Calculated properties

Task: estimate the r²SCAN+rVV10 result for the etch step (*Si)2(*SiH)SiH + Cl2(g) → (*Si)(*SiH)SiHCl + *SiCl (Cl2 breaking the Si-Si back bond) on H-terminated Si(100)-(2×1), one H per dimer atom (1.18 nm² cell) (remark: other bonds change too).
Answer: ZPVE correction to ΔE_rxn (product relative to separated reactants) 0.04 eV

Q: What does r²SCAN+rVV10 give for the reaction SiH3* → SiH2* + H* (decomposition of an adsorbed fragment; the group's H moves to a surface Si atom that is three or more bonds from its site, and its Si atom bonds to a surface Ge atom that is bonded to its site) at the two atoms of one dimer (Si-SiH3 and Ge-H) on (001)-(2×1) surface of Si, clean away from the reaction site (2.36 nm² cell) (remark: a bare dimer is flat rather than buckled in some state)?
A: The ZPE contribution to the reaction energy ΔE is 0.00 eV.

Task: estimate the r²SCAN+rVV10 result for the reaction O-Hf(C5H5)(NMe2)2* + NH3 → O-Hf(C5H5)(NH2)(NMe2)* + HNMe2 (co-reactant's ligand exchange; following O-H* + HfCp(NMe2)3 → O-Hf(C5H5)(NMe2)2* + HNMe2; the grafted Hf is bonded to one O of the surface) on hydroxylated α-cristobalite SiO2(101) with 4.9 single silanols per nm² (1.63 nm² cell) (remark: other bonds change too).
Answer: zero-point vibrational contribution to the energy of reaction, from isolated reactants to isolated products 0.03 eV

Q: What does r²SCAN+rVV10 give for the etch step *RuO + *F → RuOF(g) (the Ru is an adatom, and takes F from the terrace) on F-covered Ru(0001) (4.0 F atoms per nm² on the terrace) (1.01 nm² cell) (remark: the open-shell product is less sure)?
A: The ZPE correction to ΔEr to the separated products is -0.05 eV.

Q: What does r²SCAN+rVV10 give for the etch step *WCl5 + *Cl → WCl6(g) (the W is an adatom, and takes Cl from the terrace) on Cl-covered W(110) (0.9 Cl atoms per nm² on the terrace) (1.13 nm² cell) (remark: the initial surface has a lower form)?
A: The ZPE correction to ΔEr to the separated products is 0.00 eV.

Task: estimate the r²SCAN+rVV10 result for the reaction SiHCl(g) → SiHCl* (addition to dangling bonds; the Si atom bridges the two sites) at an atom of a step's edge and the lower terrace's nearest (bare Si and bare C) on 4H-SiC(000-1) with single-bilayer steps and hydrogen passivation everywhere but the reaction site (2.62 nm² cell).
Answer: ZPE(product) − ZPE(separated reactants) 0.14 eV